First-principles data

Lu6MoO12 in R-3, #148, temperature: 300
functional: Boltzmann equation in PET-MAD, on a structure that the potential relaxed and DFT didn't
average lattice thermal conductivity at room temperature from the Boltzmann transport equation with a machine-learned potential: 2.99 W/(m K)
largest principal value of the lattice thermal conductivity tensor at room temperature (machine learning interatomic potential, phonon BTE): 3.88 W/(m K)
κ_L along the lowest-κ direction at room temperature (MLIP, BTE): 2.55 W/(m K)
lattice thermal conductivity anisotropy ratio κ_max/κ_min at room temperature (BTE, machine-learned potential): 1.52
mean lattice contribution to the thermal conductivity at room temperature with all elements monoisotopic (Boltzmann equation, machine-learnt potential): 3.00 W/(m K)
average phonon linewidth-to-frequency ratio at room temperature from the Boltzmann transport equation with a machine-learned interatomic potential: 2.98 %

Ag3Cu8AuO6 in C2/m, temperature: 300
functional: Boltzmann equation in PET-MAD, on a structure that the potential relaxed and DFT didn't
average lattice thermal conductivity at room temperature from the Boltzmann transport equation with a machine-learned potential: 1.61 W/(m K)
largest principal value of the lattice thermal conductivity tensor at room temperature (machine learning interatomic potential, phonon BTE): 1.73 W/(m K)
κ_L along the lowest-κ direction at room temperature (MLIP, BTE): 1.39 W/(m K)
lattice thermal conductivity anisotropy ratio κ_max/κ_min at room temperature (BTE, machine-learned potential): 1.25
mean lattice contribution to the thermal conductivity at room temperature with all elements monoisotopic (Boltzmann equation, machine-learnt potential): 1.62 W/(m K)
average phonon linewidth-to-frequency ratio at room temperature from the Boltzmann transport equation with a machine-learned interatomic potential: 3.81 %

NaInO2 in R-3m, #166, temperature: 300
functional: Boltzmann equation in PET-MAD, on a structure that the potential relaxed and DFT didn't
average lattice thermal conductivity at room temperature from the Boltzmann transport equation with a machine-learned potential: 10.91 W/(m K)
largest principal value of the lattice thermal conductivity tensor at room temperature (machine learning interatomic potential, phonon BTE): 13.61 W/(m K)
κ_L along the lowest-κ direction at room temperature (MLIP, BTE): 5.52 W/(m K)
lattice thermal conductivity anisotropy ratio κ_max/κ_min at room temperature (BTE, machine-learned potential): 2.47
mean lattice contribution to the thermal conductivity at room temperature with all elements monoisotopic (Boltzmann equation, machine-learnt potential): 10.93 W/(m K)
average phonon linewidth-to-frequency ratio at room temperature from the Boltzmann transport equation with a machine-learned interatomic potential: 2.45 %

Y2Ge2O7 in Fd-3m, #227, temperature: 300
functional: Boltzmann equation in PET-MAD, on a structure that the potential relaxed and DFT didn't
average lattice thermal conductivity at room temperature from the Boltzmann transport equation with a machine-learned potential: 8.82 W/(m K)
largest principal value of the lattice thermal conductivity tensor at room temperature (machine learning interatomic potential, phonon BTE): 8.82 W/(m K)
κ_L along the lowest-κ direction at room temperature (MLIP, BTE): 8.82 W/(m K)
lattice thermal conductivity anisotropy ratio κ_max/κ_min at room temperature (BTE, machine-learned potential): 1.00
mean lattice contribution to the thermal conductivity at room temperature with all elements monoisotopic (Boltzmann equation, machine-learnt potential): 8.87 W/(m K)
average phonon linewidth-to-frequency ratio at room temperature from the Boltzmann transport equation with a machine-learned interatomic potential: 1.91 %

GdLuO3 in R-3, #148, temperature: 300
functional: Boltzmann equation in PET-OMat, on a structure that the potential relaxed and DFT didn't
average lattice thermal conductivity at room temperature from the Boltzmann transport equation with a machine-learned potential: 8.93 W/(m K)
largest principal value of the lattice thermal conductivity tensor at room temperature (machine learning interatomic potential, phonon BTE): 9.26 W/(m K)
κ_L along the lowest-κ direction at room temperature (MLIP, BTE): 8.28 W/(m K)
lattice thermal conductivity anisotropy ratio κ_max/κ_min at room temperature (BTE, machine-learned potential): 1.12
mean lattice contribution to the thermal conductivity at room temperature with all elements monoisotopic (Boltzmann equation, machine-learnt potential): 8.96 W/(m K)
average phonon linewidth-to-frequency ratio at room temperature from the Boltzmann transport equation with a machine-learned interatomic potential: 2.30 %

BaHgS2 in Pnma, #62, temperature: 300
functional: Boltzmann equation in PET-OMat, on a structure that the potential relaxed and DFT didn't
average lattice thermal conductivity at room temperature from the Boltzmann transport equation with a machine-learned potential: 0.76 W/(m K)
largest principal value of the lattice thermal conductivity tensor at room temperature (machine learning interatomic potential, phonon BTE): 1.29 W/(m K)
κ_L along the lowest-κ direction at room temperature (MLIP, BTE): 0.46 W/(m K)
lattice thermal conductivity anisotropy ratio κ_max/κ_min at room temperature (BTE, machine-learned potential): 2.78
mean lattice contribution to the thermal conductivity at room temperature with all elements monoisotopic (Boltzmann equation, machine-learnt potential): 0.76 W/(m K)
average phonon linewidth-to-frequency ratio at room temperature from the Boltzmann transport equation with a machine-learned interatomic potential: 6.91 %

MgPtO3 in R-3, temperature: 300
functional: Boltzmann equation in PET-MAD, on a structure that the potential relaxed and DFT didn't
average lattice thermal conductivity at room temperature from the Boltzmann transport equation with a machine-learned potential: 18.57 W/(m K)
largest principal value of the lattice thermal conductivity tensor at room temperature (machine learning interatomic potential, phonon BTE): 21.63 W/(m K)
κ_L along the lowest-κ direction at room temperature (MLIP, BTE): 12.46 W/(m K)
lattice thermal conductivity anisotropy ratio κ_max/κ_min at room temperature (BTE, machine-learned potential): 1.74
mean lattice contribution to the thermal conductivity at room temperature with all elements monoisotopic (Boltzmann equation, machine-learnt potential): 18.75 W/(m K)
average phonon linewidth-to-frequency ratio at room temperature from the Boltzmann transport equation with a machine-learned interatomic potential: 0.96 %

HfO2 in I4_1/amd, #141, temperature: 300, grain: 20
functional: Boltzmann equation in PET-MAD, on a structure that the potential relaxed and DFT didn't
average lattice thermal conductivity at room temperature from the Boltzmann transport equation with a machine-learned potential: 13.45 W/(m K)
largest principal value of the lattice thermal conductivity tensor at room temperature (machine learning interatomic potential, phonon BTE): 16.26 W/(m K)
κ_L along the lowest-κ direction at room temperature (MLIP, BTE): 7.81 W/(m K)
lattice thermal conductivity anisotropy ratio κ_max/κ_min at room temperature (BTE, machine-learned potential): 2.08
mean lattice contribution to the thermal conductivity at room temperature with all elements monoisotopic (Boltzmann equation, machine-learnt potential): 13.49 W/(m K)
average phonon linewidth-to-frequency ratio at room temperature from the Boltzmann transport equation with a machine-learned interatomic potential: 1.66 %
observed: HfO2 (phase not stated): thermal conductivity = 1.67 W/(m K) (311 K)

SiO2 in I-42d, temperature: 300
functional: Boltzmann equation in PET-MAD, on a structure that the potential relaxed and DFT didn't
average lattice thermal conductivity at room temperature from the Boltzmann transport equation with a machine-learned potential: 12.43 W/(m K)
largest principal value of the lattice thermal conductivity tensor at room temperature (machine learning interatomic potential, phonon BTE): 13.14 W/(m K)
κ_L along the lowest-κ direction at room temperature (MLIP, BTE): 10.99 W/(m K)
lattice thermal conductivity anisotropy ratio κ_max/κ_min at room temperature (BTE, machine-learned potential): 1.20
mean lattice contribution to the thermal conductivity at room temperature with all elements monoisotopic (Boltzmann equation, machine-learnt potential): 12.45 W/(m K)
average phonon linewidth-to-frequency ratio at room temperature from the Boltzmann transport equation with a machine-learned interatomic potential: 2.39 %
observed: SiO2 (amorphous, fused silica (transparent)): thermal conductivity = 1.38 W/(m K)

La3Au3BiSb3 in R3c, #161, temperature: 300
functional: Boltzmann equation in PET-MAD, on a structure that the potential relaxed and DFT didn't
average lattice thermal conductivity at room temperature from the Boltzmann transport equation with a machine-learned potential: 0.99 W/(m K)
largest principal value of the lattice thermal conductivity tensor at room temperature (machine learning interatomic potential, phonon BTE): 1.07 W/(m K)
κ_L along the lowest-κ direction at room temperature (MLIP, BTE): 0.95 W/(m K)
lattice thermal conductivity anisotropy ratio κ_max/κ_min at room temperature (BTE, machine-learned potential): 1.13
mean lattice contribution to the thermal conductivity at room temperature with all elements monoisotopic (Boltzmann equation, machine-learnt potential): 0.99 W/(m K)
average phonon linewidth-to-frequency ratio at room temperature from the Boltzmann transport equation with a machine-learned interatomic potential: 2.41 %

SrMgAsH in P4/nmm, #129, temperature: 300
functional: Boltzmann equation in PET-MAD, on a structure that the potential relaxed and DFT didn't
average lattice thermal conductivity at room temperature from the Boltzmann transport equation with a machine-learned potential: 6.77 W/(m K)
largest principal value of the lattice thermal conductivity tensor at room temperature (machine learning interatomic potential, phonon BTE): 8.94 W/(m K)
κ_L along the lowest-κ direction at room temperature (MLIP, BTE): 2.42 W/(m K)
lattice thermal conductivity anisotropy ratio κ_max/κ_min at room temperature (BTE, machine-learned potential): 3.70
mean lattice contribution to the thermal conductivity at room temperature with all elements monoisotopic (Boltzmann equation, machine-learnt potential): 7.05 W/(m K)
average phonon linewidth-to-frequency ratio at room temperature from the Boltzmann transport equation with a machine-learned interatomic potential: 1.50 %

ZnGa3GeP5 in P1, #1, temperature: 300
functional: Boltzmann equation in PET-MAD, on a structure that the potential relaxed and DFT didn't
average lattice thermal conductivity at room temperature from the Boltzmann transport equation with a machine-learned potential: 50.33 W/(m K)
largest principal value of the lattice thermal conductivity tensor at room temperature (machine learning interatomic potential, phonon BTE): 51.46 W/(m K)
κ_L along the lowest-κ direction at room temperature (MLIP, BTE): 49.33 W/(m K)
lattice thermal conductivity anisotropy ratio κ_max/κ_min at room temperature (BTE, machine-learned potential): 1.04
mean lattice contribution to the thermal conductivity at room temperature with all elements monoisotopic (Boltzmann equation, machine-learnt potential): 54.62 W/(m K)
average phonon linewidth-to-frequency ratio at room temperature from the Boltzmann transport equation with a machine-learned interatomic potential: 0.70 %

CoSc3O6 in R-3, #148, temperature: 300
functional: Boltzmann equation in PET-MAD, on a structure that the potential relaxed and DFT didn't
average lattice thermal conductivity at room temperature from the Boltzmann transport equation with a machine-learned potential: 17.12 W/(m K)
largest principal value of the lattice thermal conductivity tensor at room temperature (machine learning interatomic potential, phonon BTE): 17.73 W/(m K)
κ_L along the lowest-κ direction at room temperature (MLIP, BTE): 15.88 W/(m K)
lattice thermal conductivity anisotropy ratio κ_max/κ_min at room temperature (BTE, machine-learned potential): 1.12
mean lattice contribution to the thermal conductivity at room temperature with all elements monoisotopic (Boltzmann equation, machine-learnt potential): 17.12 W/(m K)
average phonon linewidth-to-frequency ratio at room temperature from the Boltzmann transport equation with a machine-learned interatomic potential: 0.96 %

Zn2TaN3 in I-4m2, #119, temperature: 300
functional: Boltzmann equation in PET-MAD, on a structure that the potential relaxed and DFT didn't
average lattice thermal conductivity at room temperature from the Boltzmann transport equation with a machine-learned potential: 6.79 W/(m K)
largest principal value of the lattice thermal conductivity tensor at room temperature (machine learning interatomic potential, phonon BTE): 8.92 W/(m K)
κ_L along the lowest-κ direction at room temperature (MLIP, BTE): 2.55 W/(m K)
lattice thermal conductivity anisotropy ratio κ_max/κ_min at room temperature (BTE, machine-learned potential): 3.50
mean lattice contribution to the thermal conductivity at room temperature with all elements monoisotopic (Boltzmann equation, machine-learnt potential): 6.92 W/(m K)
average phonon linewidth-to-frequency ratio at room temperature from the Boltzmann transport equation with a machine-learned interatomic potential: 2.23 %

LaBiAc2ThO4Te in P4mm, #99, temperature: 300
functional: Boltzmann equation in PET-MAD, on a structure that the potential relaxed and DFT didn't
average lattice thermal conductivity at room temperature from the Boltzmann transport equation with a machine-learned potential: 7.10 W/(m K)
largest principal value of the lattice thermal conductivity tensor at room temperature (machine learning interatomic potential, phonon BTE): 9.54 W/(m K)
κ_L along the lowest-κ direction at room temperature (MLIP, BTE): 2.22 W/(m K)
lattice thermal conductivity anisotropy ratio κ_max/κ_min at room temperature (BTE, machine-learned potential): 4.31
mean lattice contribution to the thermal conductivity at room temperature with all elements monoisotopic (Boltzmann equation, machine-learnt potential): 7.20 W/(m K)
average phonon linewidth-to-frequency ratio at room temperature from the Boltzmann transport equation with a machine-learned interatomic potential: 1.17 %

AlAsO4 in I4_1md, #109, temperature: 300
functional: Boltzmann equation in PET-MAD, on a structure that the potential relaxed and DFT didn't
average lattice thermal conductivity at room temperature from the Boltzmann transport equation with a machine-learned potential: 26.77 W/(m K)
largest principal value of the lattice thermal conductivity tensor at room temperature (machine learning interatomic potential, phonon BTE): 31.33 W/(m K)
κ_L along the lowest-κ direction at room temperature (MLIP, BTE): 24.49 W/(m K)
lattice thermal conductivity anisotropy ratio κ_max/κ_min at room temperature (BTE, machine-learned potential): 1.28
mean lattice contribution to the thermal conductivity at room temperature with all elements monoisotopic (Boltzmann equation, machine-learnt potential): 26.80 W/(m K)
average phonon linewidth-to-frequency ratio at room temperature from the Boltzmann transport equation with a machine-learned interatomic potential: 0.86 %

Be6GeO8 in P-42m, #111, temperature: 300
functional: Boltzmann equation in PET-MAD, on a structure that the potential relaxed and DFT didn't
average lattice thermal conductivity at room temperature from the Boltzmann transport equation with a machine-learned potential: 64.44 W/(m K)
largest principal value of the lattice thermal conductivity tensor at room temperature (machine learning interatomic potential, phonon BTE): 70.80 W/(m K)
κ_L along the lowest-κ direction at room temperature (MLIP, BTE): 51.71 W/(m K)
lattice thermal conductivity anisotropy ratio κ_max/κ_min at room temperature (BTE, machine-learned potential): 1.37
mean lattice contribution to the thermal conductivity at room temperature with all elements monoisotopic (Boltzmann equation, machine-learnt potential): 67.87 W/(m K)
average phonon linewidth-to-frequency ratio at room temperature from the Boltzmann transport equation with a machine-learned interatomic potential: 0.31 %

GeP in Pnnm, #58, temperature: 300
functional: Boltzmann equation in PET-MAD, on a structure that the potential relaxed and DFT didn't
average lattice thermal conductivity at room temperature from the Boltzmann transport equation with a machine-learned potential: 10.99 W/(m K)
largest principal value of the lattice thermal conductivity tensor at room temperature (machine learning interatomic potential, phonon BTE): 18.17 W/(m K)
κ_L along the lowest-κ direction at room temperature (MLIP, BTE): 6.61 W/(m K)
lattice thermal conductivity anisotropy ratio κ_max/κ_min at room temperature (BTE, machine-learned potential): 2.75
mean lattice contribution to the thermal conductivity at room temperature with all elements monoisotopic (Boltzmann equation, machine-learnt potential): 11.58 W/(m K)
average phonon linewidth-to-frequency ratio at room temperature from the Boltzmann transport equation with a machine-learned interatomic potential: 1.54 %

MgTiTeO6 in P4_2nm, #102, temperature: 300
functional: Boltzmann equation in PET-MAD, on a structure that the potential relaxed and DFT didn't
average lattice thermal conductivity at room temperature from the Boltzmann transport equation with a machine-learned potential: 13.44 W/(m K)
largest principal value of the lattice thermal conductivity tensor at room temperature (machine learning interatomic potential, phonon BTE): 13.57 W/(m K)
κ_L along the lowest-κ direction at room temperature (MLIP, BTE): 13.37 W/(m K)
lattice thermal conductivity anisotropy ratio κ_max/κ_min at room temperature (BTE, machine-learned potential): 1.02
mean lattice contribution to the thermal conductivity at room temperature with all elements monoisotopic (Boltzmann equation, machine-learnt potential): 13.63 W/(m K)
average phonon linewidth-to-frequency ratio at room temperature from the Boltzmann transport equation with a machine-learned interatomic potential: 1.36 %

Mn2Mo3O8 in P6_3mc, #186, temperature: 300
functional: Boltzmann equation in PET-OMat, on a structure that the potential relaxed and DFT didn't
average lattice thermal conductivity at room temperature from the Boltzmann transport equation with a machine-learned potential: 6.33 W/(m K)
largest principal value of the lattice thermal conductivity tensor at room temperature (machine learning interatomic potential, phonon BTE): 7.63 W/(m K)
κ_L along the lowest-κ direction at room temperature (MLIP, BTE): 3.74 W/(m K)
lattice thermal conductivity anisotropy ratio κ_max/κ_min at room temperature (BTE, machine-learned potential): 2.04
mean lattice contribution to the thermal conductivity at room temperature with all elements monoisotopic (Boltzmann equation, machine-learnt potential): 6.42 W/(m K)
average phonon linewidth-to-frequency ratio at room temperature from the Boltzmann transport equation with a machine-learned interatomic potential: 1.72 %

Ge5Te6 in Cc, #9, temperature: 300
functional: Boltzmann equation in PET-MAD, on a structure that the potential relaxed and DFT didn't
average lattice thermal conductivity at room temperature from the Boltzmann transport equation with a machine-learned potential: 0.24 W/(m K)
largest principal value of the lattice thermal conductivity tensor at room temperature (machine learning interatomic potential, phonon BTE): 0.27 W/(m K)
κ_L along the lowest-κ direction at room temperature (MLIP, BTE): 0.20 W/(m K)
lattice thermal conductivity anisotropy ratio κ_max/κ_min at room temperature (BTE, machine-learned potential): 1.33
mean lattice contribution to the thermal conductivity at room temperature with all elements monoisotopic (Boltzmann equation, machine-learnt potential): 0.24 W/(m K)
average phonon linewidth-to-frequency ratio at room temperature from the Boltzmann transport equation with a machine-learned interatomic potential: 5.02 %

YScCSe in R3m, #160, temperature: 300
functional: Boltzmann equation in PET-MAD, on a structure that the potential relaxed and DFT didn't
average lattice thermal conductivity at room temperature from the Boltzmann transport equation with a machine-learned potential: 7.49 W/(m K)
largest principal value of the lattice thermal conductivity tensor at room temperature (machine learning interatomic potential, phonon BTE): 8.22 W/(m K)
κ_L along the lowest-κ direction at room temperature (MLIP, BTE): 7.13 W/(m K)
lattice thermal conductivity anisotropy ratio κ_max/κ_min at room temperature (BTE, machine-learned potential): 1.15
mean lattice contribution to the thermal conductivity at room temperature with all elements monoisotopic (Boltzmann equation, machine-learnt potential): 7.70 W/(m K)
average phonon linewidth-to-frequency ratio at room temperature from the Boltzmann transport equation with a machine-learned interatomic potential: 1.75 %

Cd2SnSiAs4 in I-4, temperature: 300, grain: 50
functional: Boltzmann equation in PET-MAD, on a structure that the potential relaxed and DFT didn't
average lattice thermal conductivity at room temperature from the Boltzmann transport equation with a machine-learned potential: 6.65 W/(m K)
largest principal value of the lattice thermal conductivity tensor at room temperature (machine learning interatomic potential, phonon BTE): 6.84 W/(m K)
κ_L along the lowest-κ direction at room temperature (MLIP, BTE): 6.29 W/(m K)
lattice thermal conductivity anisotropy ratio κ_max/κ_min at room temperature (BTE, machine-learned potential): 1.09
mean lattice contribution to the thermal conductivity at room temperature with all elements monoisotopic (Boltzmann equation, machine-learnt potential): 6.75 W/(m K)
average phonon linewidth-to-frequency ratio at room temperature from the Boltzmann transport equation with a machine-learned interatomic potential: 1.11 %

Cs2InGaTe4 in C2/c, #15, temperature: 300
functional: Boltzmann equation in PET-MAD, on a structure that the potential relaxed and DFT didn't
average lattice thermal conductivity at room temperature from the Boltzmann transport equation with a machine-learned potential: 0.25 W/(m K)
largest principal value of the lattice thermal conductivity tensor at room temperature (machine learning interatomic potential, phonon BTE): 0.29 W/(m K)
κ_L along the lowest-κ direction at room temperature (MLIP, BTE): 0.17 W/(m K)
lattice thermal conductivity anisotropy ratio κ_max/κ_min at room temperature (BTE, machine-learned potential): 1.68
mean lattice contribution to the thermal conductivity at room temperature with all elements monoisotopic (Boltzmann equation, machine-learnt potential): 0.25 W/(m K)
average phonon linewidth-to-frequency ratio at room temperature from the Boltzmann transport equation with a machine-learned interatomic potential: 5.81 %

TeO3 in R-3c, #167, temperature: 300
functional: Boltzmann equation in PET-MAD, on a structure that the potential relaxed and DFT didn't
average lattice thermal conductivity at room temperature from the Boltzmann transport equation with a machine-learned potential: 59.70 W/(m K)
largest principal value of the lattice thermal conductivity tensor at room temperature (machine learning interatomic potential, phonon BTE): 77.71 W/(m K)
κ_L along the lowest-κ direction at room temperature (MLIP, BTE): 50.69 W/(m K)
lattice thermal conductivity anisotropy ratio κ_max/κ_min at room temperature (BTE, machine-learned potential): 1.53
mean lattice contribution to the thermal conductivity at room temperature with all elements monoisotopic (Boltzmann equation, machine-learnt potential): 62.11 W/(m K)
average phonon linewidth-to-frequency ratio at room temperature from the Boltzmann transport equation with a machine-learned interatomic potential: 0.70 %

SnRuSe in Pmn2_1, #31, temperature: 300
functional: Boltzmann equation in PET-MAD, on a structure that the potential relaxed and DFT didn't
average lattice thermal conductivity at room temperature from the Boltzmann transport equation with a machine-learned potential: 11.65 W/(m K)
largest principal value of the lattice thermal conductivity tensor at room temperature (machine learning interatomic potential, phonon BTE): 12.10 W/(m K)
κ_L along the lowest-κ direction at room temperature (MLIP, BTE): 11.00 W/(m K)
lattice thermal conductivity anisotropy ratio κ_max/κ_min at room temperature (BTE, machine-learned potential): 1.10
mean lattice contribution to the thermal conductivity at room temperature with all elements monoisotopic (Boltzmann equation, machine-learnt potential): 12.42 W/(m K)
average phonon linewidth-to-frequency ratio at room temperature from the Boltzmann transport equation with a machine-learned interatomic potential: 0.53 %

CsZnInTe3 in C2/c, temperature: 300
functional: Boltzmann equation in PET-MAD, on a structure that the potential relaxed and DFT didn't
average lattice thermal conductivity at room temperature from the Boltzmann transport equation with a machine-learned potential: 0.44 W/(m K)
largest principal value of the lattice thermal conductivity tensor at room temperature (machine learning interatomic potential, phonon BTE): 0.53 W/(m K)
κ_L along the lowest-κ direction at room temperature (MLIP, BTE): 0.25 W/(m K)
lattice thermal conductivity anisotropy ratio κ_max/κ_min at room temperature (BTE, machine-learned potential): 2.08
mean lattice contribution to the thermal conductivity at room temperature with all elements monoisotopic (Boltzmann equation, machine-learnt potential): 0.44 W/(m K)
average phonon linewidth-to-frequency ratio at room temperature from the Boltzmann transport equation with a machine-learned interatomic potential: 3.95 %

LiVMo2Se6 in P6_3/mcm, #193, temperature: 300
functional: Boltzmann equation in PET-MAD, on a structure that the potential relaxed and DFT didn't
average lattice thermal conductivity at room temperature from the Boltzmann transport equation with a machine-learned potential: 11.46 W/(m K)
largest principal value of the lattice thermal conductivity tensor at room temperature (machine learning interatomic potential, phonon BTE): 16.74 W/(m K)
κ_L along the lowest-κ direction at room temperature (MLIP, BTE): 0.89 W/(m K)
lattice thermal conductivity anisotropy ratio κ_max/κ_min at room temperature (BTE, machine-learned potential): 18.80
mean lattice contribution to the thermal conductivity at room temperature with all elements monoisotopic (Boltzmann equation, machine-learnt potential): 12.39 W/(m K)
average phonon linewidth-to-frequency ratio at room temperature from the Boltzmann transport equation with a machine-learned interatomic potential: 1.65 %

Cs2RbInBiAs in C2/m, #12, temperature: 300
functional: Boltzmann equation in PET-MAD, on a structure that the potential relaxed and DFT didn't
average lattice thermal conductivity at room temperature from the Boltzmann transport equation with a machine-learned potential: 0.32 W/(m K)
largest principal value of the lattice thermal conductivity tensor at room temperature (machine learning interatomic potential, phonon BTE): 0.40 W/(m K)
κ_L along the lowest-κ direction at room temperature (MLIP, BTE): 0.24 W/(m K)
lattice thermal conductivity anisotropy ratio κ_max/κ_min at room temperature (BTE, machine-learned potential): 1.68
mean lattice contribution to the thermal conductivity at room temperature with all elements monoisotopic (Boltzmann equation, machine-learnt potential): 0.32 W/(m K)
average phonon linewidth-to-frequency ratio at room temperature from the Boltzmann transport equation with a machine-learned interatomic potential: 4.67 %

Sr3PbHf4Ge4O20 in P2, temperature: 300
functional: Boltzmann equation in PET-MAD, on a structure that the potential relaxed and DFT didn't
average lattice thermal conductivity at room temperature from the Boltzmann transport equation with a machine-learned potential: 1.31 W/(m K)
largest principal value of the lattice thermal conductivity tensor at room temperature (machine learning interatomic potential, phonon BTE): 1.66 W/(m K)
κ_L along the lowest-κ direction at room temperature (MLIP, BTE): 1.03 W/(m K)
lattice thermal conductivity anisotropy ratio κ_max/κ_min at room temperature (BTE, machine-learned potential): 1.61
mean lattice contribution to the thermal conductivity at room temperature with all elements monoisotopic (Boltzmann equation, machine-learnt potential): 1.32 W/(m K)
average phonon linewidth-to-frequency ratio at room temperature from the Boltzmann transport equation with a machine-learned interatomic potential: 3.62 %

Cd2Ge3TeS5 in Cc, #9, temperature: 300
functional: Boltzmann equation in PET-MAD, on a structure that the potential relaxed and DFT didn't
average lattice thermal conductivity at room temperature from the Boltzmann transport equation with a machine-learned potential: 0.50 W/(m K)
largest principal value of the lattice thermal conductivity tensor at room temperature (machine learning interatomic potential, phonon BTE): 0.62 W/(m K)
κ_L along the lowest-κ direction at room temperature (MLIP, BTE): 0.43 W/(m K)
lattice thermal conductivity anisotropy ratio κ_max/κ_min at room temperature (BTE, machine-learned potential): 1.46
mean lattice contribution to the thermal conductivity at room temperature with all elements monoisotopic (Boltzmann equation, machine-learnt potential): 0.50 W/(m K)
average phonon linewidth-to-frequency ratio at room temperature from the Boltzmann transport equation with a machine-learned interatomic potential: 5.02 %

VF2 in Pmn2_1, #31, temperature: 300
functional: Boltzmann equation in PET-OMat, on a structure that the potential relaxed and DFT didn't
remark: without scattering by spins
average lattice thermal conductivity at room temperature from the Boltzmann transport equation with a machine-learned potential: 10.80 W/(m K)
largest principal value of the lattice thermal conductivity tensor at room temperature (machine learning interatomic potential, phonon BTE): 21.26 W/(m K)
κ_L along the lowest-κ direction at room temperature (MLIP, BTE): 5.04 W/(m K)
lattice thermal conductivity anisotropy ratio κ_max/κ_min at room temperature (BTE, machine-learned potential): 4.22
mean lattice contribution to the thermal conductivity at room temperature with all elements monoisotopic (Boltzmann equation, machine-learnt potential): 10.80 W/(m K)
κ_L along a at room temperature (MLIP, BTE): 21.26 W/(m K)